First-principles data

SevenNet-0 (machine-learned potential) predicts that TaW3 [P2/m] has a formation energy from the elements of -0.19 eV atom⁻¹.
PET-OMat-S (machine-learned potential) gives PdHgSi2 [Cmcm] a formation energy from the elements of 0.01 eV atom⁻¹.
PET-OMat-S (machine-learned potential) predicts that AlGa2P2As [P3m1] has a formation energy from the elements of -0.44 eV atom⁻¹.
PET-OMat-S (machine-learned potential) gives PdCo2RuSi8 [R3m] a formation energy from the elements of -0.35 eV atom⁻¹.
PET-OMat-S (machine-learned potential) gives an atomically thin sheet of MoVSeTe3 a formation energy from the elements of -0.39 eV atom⁻¹.
SevenNet-l3i5 (machine-learned potential) gives AlTa3C [Pm-3m] a formation energy from the elements of -0.36 eV atom⁻¹.
PBE gives MgCdSn2Se4 [Cmmm] a formation energy from the elements of -0.60 eV atom⁻¹.
LDA gives HfLa2SrO6 [P2_1/c] a formation energy from the elements of -3.74 eV atom⁻¹.
PBEsol predicts that Pd8GeSi3 [Pm] has a formation energy from the elements of -0.71 eV atom⁻¹.
PBE predicts that W2LaLiSe8 [I-4] (remark: doubtful: it includes the strain energy of another functional's geometry) has a formation energy from the elements of -0.57 eV atom⁻¹.
MACE-MPA-0 (machine-learned potential) predicts that NiPtPdFe3 [P3m1] has a formation energy from the elements of -0.03 eV atom⁻¹.
PBE+U predicts that Co2LiOF3 [R3m] has a formation energy from the elements of -2.25 eV atom⁻¹.
RPBE gives TiBaO2S [P4/mmm] a formation energy from the elements of -2.38 eV atom⁻¹.
r2SCAN gives TaSi2C3 [P3m1] (remark: doubtful: it includes the strain energy of another functional's geometry) a formation energy from the elements of -0.10 eV atom⁻¹.
SevenNet-0 (machine-learned potential) predicts that NbLiO2S [Cc] has a formation energy from the elements of -1.94 eV atom⁻¹.
PBE+D3(BJ) gives AgSe3 [P4/mmm] a formation energy from the elements of 0.12 eV atom⁻¹.
MS2 gives titanium(II) sulfide (TiS) [P6_3/mmc] (remark: doubtful: it includes the strain energy of another functional's geometry) a formation energy from the elements of -1.50 eV atom⁻¹. Experiment gives TiS (P63/mmc) a formation enthalpy of -271.96 kJ/mol, or -1.4093 eV/atom (NiAs type, 298 K).
MACE-MPA-0 (machine-learned potential) gives Ge2CSe6 [C222] (remark: doubtful: it relaxed to a cell whose proportions differ from the given one's by over 8%) a formation energy from the elements of 0.27 eV atom⁻¹.
PET-OMat-S (machine-learned potential) predicts that PbSi3C2Ge2 [P3m1] (remark: doubtful: it includes the strain energy of another functional's geometry) has a formation energy from the elements of 0.23 eV atom⁻¹.
PBEsol gives Ga6N3P2As [P3m1] a formation energy from the elements of -0.21 eV atom⁻¹.
PBE gives NbTaTiC3 [I4mm] a formation energy from the elements of -0.76 eV atom⁻¹.
r2SCAN gives rutile VO2 [P42/mnm] (remark: doubtful: it includes the strain energy of another functional's geometry) a formation energy from the elements of -2.64 eV atom⁻¹. In the lab, it shows a formation enthalpy of -713 kJ/mol, or -2.46 eV/atom (tetragonal).
PBEsol predicts that VYO3 [Imma] has a formation energy from the elements of -2.95 eV atom⁻¹.
MACE-MPA-0 (machine-learned potential) predicts that CuIn4 [Ccce] has a formation energy from the elements of 0.01 eV atom⁻¹.
PET-MAD-S 1.6 (machine-learned potential) gives AsAlNSb [R3m] a formation energy from the elements of 0.42 eV atom⁻¹.
vdW-DF2 gives W5GeSi2 [Ima2] (remark: doubtful: it includes the strain energy of another functional's geometry) a formation energy from the elements of 0.30 eV atom⁻¹.
PBEsol gives Pb3CaS2Se2 [R-3m] a formation energy from the elements of -0.92 eV atom⁻¹.
PET-OMAD-S (machine-learned potential) gives a sheet of GaSe a formation energy from the elements of -0.55 eV atom⁻¹.
vdW-DF-cx gives SnMgO2 [P4mm] a formation energy from the elements of -1.86 eV atom⁻¹.
PBE predicts that PbGe2S3 [P-3m1] has a formation energy from the elements of -0.30 eV atom⁻¹.
SevenNet-l3i5 (machine-learned potential) gives cubic tetranickel nitride a formation energy from the elements of 0.09 eV atom⁻¹.
PBE predicts that Nb2CaBaO6 [P4/mmm] (remark: doubtful: it includes the strain energy of another functional's geometry) has a formation energy from the elements of -2.78 eV atom⁻¹.